Simulation summary

[r2SCAN+rVV10] Na₂SbAsTe₄ (space group P2/m, no. 10): average volume per atom = 30 A^3/atom
[DFT (r2SCAN)] Y2Ru3Si3 (space group P4/nmm): K_0 = 135 GPa